DFT results

Q: What does DFT-r2SCAN give for the Sc-B pair (Sc_{Mg}–B_{Mg}) in magnesium oxide (charge 0, C1 symmetry, local vibrational mode: the highest of 2)?
A: The share of the mode's kinetic energy (on the defect's B) is 0.61, the share of the mode's kinetic energy (on an O 1.47 Å from the defect's B) is 0.27, the share of the mode's kinetic energy (on an O 1.50 Å from the defect's B) is 0.06 and the angle of the motion from a ⟨110⟩ direction (for the defect's B) is 18 degrees.

Q: What does DFT-PBEsol give for Ta₄₅Ti₃₀N₂₅ with an amorphous structure (quenched from the melt) (remark: a learned potential made the glass)?
A: The shortest distance from N to the nearest N is 2.47 Å, the shortest distance from N to the nearest Ti is 1.93 Å, the shortest distance from N to the nearest Ta is 1.98 Å, the shortest distance from Ti to the nearest Ti is 2.55 Å, the shortest distance from Ti to the nearest Ta is 2.39 Å and the shortest distance from Ta to the nearest Ta is 2.57 Å.

Task: estimate the DFT-PBEsol result for a single Ti adatom on Ru(0001) under 1.5% of biaxial compression (remark: not checked against measurements).
Answer: hopping diffusion barrier in the easiest direction 0.378 eV

Q: What does DFT (LDA) give for HfO₂:Sr,Mo (3.12 and 3.12 cat%, respectively) in the monoclinic P21/c phase (zero stress, one Hf₃₀SrMoO₆₄ special quasirandom structure (SQS))?
A: The mean static permittivity (at fixed strain) is 18.5, the lowest principal static permittivity (at fixed strain) is 14.9, the middle principal static permittivity (at fixed strain) is 19.3 and the highest principal static permittivity (at fixed strain) is 21.2.

Task: estimate the r2SCAN+rVV10 result for the band of the antisymmetric Ga-F stretch of F bonded to two Ga (4 modes per cell) on fluorinated β-Ga2O3(010), with 2.9 terminal F and 8.7 bridging F per nm² (computational cell 1.4 nm² in area) (remark: noisy force constants).
Answer: Cartesian force constant between the bond's two atoms (along the bond) 12.1 eV/Å²

Q: What does DFT-HSE06 give for a N3≡Ga• dangling bond near the SiO₂/Al₀.₂₅Ga₀.₇₅N polar-face interfaces (0.6 Å into the Al0.25Ga0.75N from interface 1, the metal face, (0001), of Al0.25Ga0.75N against SiO2, total charge 0, reaction: among the atoms of Ga-H + HF, a step that breaks Ga-H and O-H and forms Al-F, Ga-O, Ga-O and H-H) (remark: one path at one site in one model; a more direct path may be much lower; may include a change elsewhere in the stack; more than one step, with one saddle converged; not checked against measurements)?
A: The energy of the transition state relative to the neutral passivated site alone and HF in the gas is -0.19 eV.

Q: What does r2SCAN+rVV10 on rev-vdW-DF2 geometries give for an ordered monolayer of the alcohol C10H5F17O (R-OH → RO* + H*, R = 1H,1H,2H,2H-perfluorodecyl, H* on a surface anion) on bare rutile GeO2(110) (remark: not checked against measurements; sensitive to the slab's thickness; a small difference, which magnifies errors; at one density or more, protons moved, so the layer isn't quite the equation's product)?
A: The reaction energy per added molecule (on going from 2.80 to 3.74 per nm², negative if favourable) is -2.3 eV.

Task: estimate the DFT-r2SCAN result for Al on Ga's site with added H near the interface of amorphous Al2O3 on β-Ga2O3(-201) (depth 2.3 Å in β-Ga₂O₃ (from interface 1)) (remark: one site in one model; shallow levels aren't counted; its depth differs with its charge).
Answer: stable charge across the gap of β-Ga2O3 1 e

Task: estimate the optB88-vdW//rev-vdW-DF2 result for the reaction AlH(CH3)2* → Al(CH3)2* + H* on Al-terminated γ-TiAl(110) precovered with 17.5 F per nm² (1.37 nm² cell) (remark: the same calculation in rev-vdW-DF2 missed its lab check on clean surfaces' barriers; the surface itself rearranges; an adsorbed state may be short-lived; it may split as it lands; the layer has a lower arrangement that the search missed; the barrier may be too high, as the path starts above the reactants' lowest state; the layer rearranges into a higher form than its reference, and a lower one may exist; the search may have missed a lower arrangement of the layer; may include a further rebuilding of the surface).
Answer: activation barrier from the adsorbed reactant 1.12 eV

Q: What does DFT-r2SCAN give for an O atom (bonded to 2 In and 1 Ga; to 1 In and 2 Ga without the defect; 3.27 Å from the defect) at interstitial H (charge -1; as H on metal; nearest metals In at 1.8 Å, In at 3.0 Å, Ga at 3.1 Å, Ga at 3.2 Å and Ga at 3.2 Å) in amorphous In-Ga-Zn-O (In:Ga:Zn = 1:4:1) (remark: not checked against measurements; a learned potential made the glass; usually not the lowest form at this charge; includes a lasting rearrangement of the glass; without the cell's charged background, about 0.2 eV higher per unit of positive charge; with the core hole its sign may differ)?
A: The initial-state O 1s binding-energy shift (relative to its element's mean in the defect-free film) is 0.27 eV and the initial-state O 1s binding-energy shift (relative to the same atom without the defect) is -0.61 eV.

Task: estimate the DFT-r2SCAN result for an O atom (bonded to 2 Ga and 1 Zn; 3.51 Å from the defect) at an O vacancy (charge +2; the missing O was bonded to 3 Ga; nearest metals Ga at 2.5 Å, Ga at 3.3 Å, Zn at 3.3 Å, Zn at 3.4 Å and Ga at 3.5 Å) in amorphous Ga-Zn mixed oxide with a molar Ga-to-Zn ratio of 2:1 (remark: not checked against measurements; a learned potential made the glass; includes a lasting rearrangement of the glass; without the cell's charged background, about 0.2 eV higher per unit of positive charge; with the core hole its sign may differ).
Answer: initial-state O 1s binding-energy shift (relative to its element's mean in the defect-free film) 0.39 eV and initial-state O 1s binding-energy shift (relative to the same atom without the defect) 0.14 eV

Q: What does r2SCAN molecular dynamics give for the recoil ejection of H from the surface of H-passivated Si(110) (initially one H per top-layer Si) with HF added at a coverage of 3.2 nm⁻² (one trajectory with 4.369 eV imparted along the outward normal to H lying 0.03 Å below the uppermost atom and held to the surface by 1 H-Si bond, 1.25 nm² surface cell at 0 K)?
A: The magnetic moment within the H's atomic spheres (at 1.92 fs) is 0.00 μB, the magnetic moment within the H's atomic spheres (at 4.2 fs) is 0.00 μB, the magnetic moment within the H's atomic spheres (at 7.23 fs) is 0.27 μB, the magnetic moment within the H's atomic spheres (at 11.25 fs) is 0.33 μB and the magnetic moment within the H's atomic spheres (at 18.03 fs) is 0.37 μB.

Task: estimate the r2SCAN+rVV10//rev-vdW-DF2 result for the reaction Co(tmeda)(C2H5)Cl* → Co(tmeda)Cl* + C2H5* on Co(0001) (tmeda: tetramethylethylenediamine) (remark: this method puts whole depositions too far uphill; a pose with a barely broken bond is lower).
Answer: reaction energy (each species adsorbed separately) -0.98 eV

Q: What does PBEsol on HSE06 geometries give for the Hf-B pair (Hf_{Al}–B_{Al}) in aluminum nitride (charge 0, spin 1/2, about C1 symmetry, nucleus: N with 4 Al at 1.89 to 1.92 Å, 3.54 Å from the atom with the most spin)?
A: The isotropic ¹⁴N hyperfine coupling a is 25.6 MHz, the axial ¹⁴N hyperfine coupling b (A∥ = a + 2b) is 1.07 MHz, the quadrupole coupling eQVzz/h of ¹⁴N is 0.34 MHz and the net spin on the atom (in its Voronoi cell) is 0.047 electrons.

Task: estimate the RPBE result for substitutional Ni at the Σ5(210)[001] symmetric tilt grain boundary in fcc Cu (0.14 nm² of boundary per Ni atom, tensile test along the boundary normal at T = 0 K, in-plane lattice constants held fixed, 30-site bicrystal, shortest in-plane dimension 3.6 Å, boundary separation 12 Å) (remark: not checked against measurements; the boundary hardly binds this guest, so it's unlikely to reach this coverage; usually a few % past an instability).
Answer: ideal tensile strength (the highest normal stress) 14.4 GPa

Task: estimate the DFT-r2SCAN result for an O atom (bonded to 4 Zn; 2.57 Å from the defect) at an O vacancy (charge 0; the missing O was bonded to 2 In and 2 Zn; nearest metals In at 1.7 Å, Zn at 1.9 Å, Zn at 2.1 Å, In at 2.9 Å and Zn at 3.2 Å) in amorphous In-Zn oxide (In:Zn = 1:5) (remark: not checked against measurements; a learned potential made the glass; it may ionize in a larger cell; with the core hole its sign may differ).
Answer: initial-state O 1s binding-energy shift (relative to its element's mean in the defect-free film) -0.10 eV and initial-state O 1s binding-energy shift (relative to the same atom without the defect) 0.23 eV

Task: estimate the DFT-HSE06 result for Bi on Cd's site in zinc-blende CdTe (F-43m).
Answer: distance from the Bi atom to its nearest neighbour, Te (charge +1) 2.94 Å, displacement of the Bi atom from the lattice site (charge +1) 0.13 Å, distance from the Bi atom to its nearest neighbour, Te (charge 0) 2.95 Å and displacement of the Bi atom from the lattice site (charge 0) 1.00 Å

Task: estimate the r2SCAN + T-matrix and Boltzmann transport result for Pt at the In position (Pt_{In}) in c-indium oxide (S₆-symmetric In site, q = +2, 1 unpaired electron(s), no free-carrier scattering, 1×10²⁰ cm⁻³) (remark: this method missed its lab check on dopants that give free carriers; leaves out scattering by the defect's spin or reorientation; sensitive to a small gap between the defect's levels).
Answer: lattice thermal conductivity at 300 K (with only the defect's mass change) 12.4 W/(m K)

Task: estimate the DFT-PBEsol result for the band of the rock of CH3 bonded to N (the 3rd highest in wavenumber of 3 such; one mode per cell) at the reacting site after the step Hf(NMe2)4 → Hf(NMe2)3* + NMe2* on pristine GaN(101̄0) (computational cell 1.0 nm² in area) (remark: the product may have lower forms).
Answer: harmonic wavenumber 1032 cm-1

Q: What does optB88-vdW on rev-vdW-DF2 geometries give for an ordered monolayer of the carboxylic acid C7H5F9O2 (R-COOH → RCOO* + H*, R = 1H,1H,2H,2H-perfluorohexyl, H* on a surface anion) on clean rutile SnO₂(110) slab (remark: this kind of calculation missed its lab check; sensitive to the slab's thickness)?
A: The packing density with the lowest energy per molecule (out of 1.86, 2.33 and 3.11) is 1.86 molecules/nm².

Task: estimate the DFT-r2SCAN result for germanium telluride (R3m) (polar rhombohedral, (101̄1) plane sheared in the [1̄21̄0] direction, all other stresses relaxed to zero).
Answer: lowest phonon frequency (over a small supercell's wavevectors without the translations, negative if imaginary, at 5.2% shear strain) 1.48 THz

Q: What does HSE06 on r2SCAN geometries give for an O atom (neighbours Zn at 1.91 Å (which has 4 O), Ga at 1.93 Å (5 O), In at 2.06 Å (5 O); 3.18 Å from the defect) at an O vacancy with one H 2.3 Å away (charge -1; as H on metal; the missing O was bonded to 3 In and 1 Ga; the metals nearest to the vacant site are In at 1.9 Å, In at 1.9 Å, Ga at 2.1 Å, In at 2.6 Å and Ga at 3.6 Å) in amorphous form of InGaZnO₄ (remark: such values missed their lab check; a learned potential made the glass; it may ionize in a larger cell; metals trap two of the electrons, and in HSE06 such forms are almost never as stable as charge +1)?
A: The quadrupole coupling C_Q of ¹⁷O is 6.24 MHz and the field-gradient asymmetry η is 0.73.

Q: What does r2SCAN-D4//ωB97X-D3(BJ) give for [M − C3H7]⁺ formation by electron-impact dissociative ionization of gas-phase M = Nb(i-C3H7)F₄, e⁻ + M → NbF₄⁺ + •CH(CH3)2 + 2 e⁻ (remark: not checked against measurements)?
A: The thermochemical threshold energy at 0 K is 10.08 eV.

Task: estimate the DD-PBE0 on r2SCAN geometries result for an additional ruthenium atom in the amorphous Sc₂O₃ matrix (for q = 0, averaged over cells with only the lowest-energy site of each counted) (remark: not checked against measurements; a learned potential made the glass).
Answer: solution energy (against a free Ru atom) -2.16 eV

Q: What does DFT-HSE06 give for the Zr-Y pair (Zr_{Hf}–Y_{Hf}) in hafnium oxide (Pca2₁) (charge +1, spin 1, about C1 symmetry, nucleus: Hf with 7 O at 2.05 to 2.21 Å, 4.2 Å from the atom with the most spin) (remark: the electron may be partly the host's own)?
A: The net spin on the atom (in its Voronoi cell) is -0.019 electrons, the net s spin on the atom (in its PAW sphere) is -0.001 electrons, the net p spin on the atom (in its PAW sphere) is -0.001 electrons and the net d spin on the atom (in its PAW sphere) is -0.019 electrons.

Q: What does DFT-PBEsol give for the band of the Si-O stretch of OH bonded to Si (mixed with the motion of the slab's own bonds; 2 modes per cell) at the reacting site before the step O-HfBr3* + H → O-HfBr2* + HBr (earlier: HfBr4 binds at O-H and loses Br as HBr) on α-cristobalite SiO₂(101) surface with 4.9 single silanol groups per nm² (computational cell 1.6 nm² in area)?
A: The mean length of the stretching bonds is 1.636 Å.

Q: What does optB88-vdW//rev-vdW-DF2 give for CH₃CH₂OH(ad) → CH₃CH₂O(ad) + H(ad) on Cp/Ir(111) (Cp precoverage 1.9 × 10¹⁴ cm⁻²) (slab area 1.61 × 10⁻¹⁴ cm² per cell) (remark: the same calculation in rev-vdW-DF2 missed its lab check on clean surfaces' barriers; the layer has a lower arrangement that the search missed; it binds differently on the clean surface; the clean surface's cell may differ in width)?
A: The energy of the transition state less that on the clean surface, both relative to the gas is 0.00 eV.

Task: estimate the DFT-r2SCAN result for N on Si's site at the Si core of the 30° Shockley partial in silicon carbide (F4̄3m) (Burgers vector 1/6⟨112⟩, line along ⟨110⟩, glide plane (111), core structure: glide set, with its core atoms paired along the line, one defect per 12.3 Å of line) (remark: not checked against measurements).
Answer: transition level above the bulk valence band (+1/0, at the core) 0.96 eV, transition level above the bulk valence band (0/-1, at the core) 1.61 eV and transition level above the bulk valence band (+1/0, in the bulk) 1.35 eV

Q: What does TASK give for In_Hf near the a-HfO₂/a-InGa₃Zn₂O₈ interface (5.7 Å from interface 1 in a-HfO₂, coordinated by 7 O) (remark: one site in one model; a metastable level in HSE06; the glass itself may hold the carrier; involves a charge at which the stack's own anions bond to each other; the same calculation in HSE06 missed its lab check)?
A: The transition level above valence band of amorphous InGa3Zn2O8 (+1/0) is 0.84 eV.

Q: What does DFT-HSE06 give for the H-N pair (Hᵢ–N_{As}) in gallium arsenide (charge 0, spin 1/2, about C3v symmetry, nucleus: Ga with 4 As at 2.44 to 2.45 Å, 3.9 Å from the atom with the most spin, mean of 3 alike)?
A: The net spin on the atom (in its Voronoi cell) is 0.026 electrons, the net s spin on the atom (in its PAW sphere) is 0.008 electrons, the net p spin on the atom (in its PAW sphere) is 0.011 electrons and the net d spin on the atom (in its PAW sphere) is 0.004 electrons.

Q: What does DFT-r2SCAN give for an In atom (bonded to 5 O; 3.51 Å from the defect) at an O vacancy (charge 0; the missing O was bonded to 3 In; nearest metals In at 1.6 Å, In at 2.0 Å, In at 2.4 Å, Zn at 3.1 Å and In at 3.5 Å) in amorphous In-Zn mixed oxide with a molar In-to-Zn ratio of 2:1 (remark: not checked against measurements; a learned potential made the glass; with the core hole its sign may differ)?
A: The initial-state In 1s binding-energy shift (relative to its element's mean in the defect-free film) is 0.11 eV and the initial-state In 1s binding-energy shift (relative to the same atom without the defect) is 0.06 eV.

Q: What does PBEsol on rescaled r2SCAN geometries give for interstitial Br in Al3Sc (Pm-3m) (Br takes a site of Al and pushes that atom out, under 1 bar of Br2, if no compound forms) (remark: not checked against measurements)?
A: The log10 of the solubility in Br atoms per host atom (100 °C) is -59.3, the log10 of the solubility in Br atoms per host atom (400 °C) is -34.5 and the log10 of the solubility in Br atoms per host atom (800 °C) is -23.0.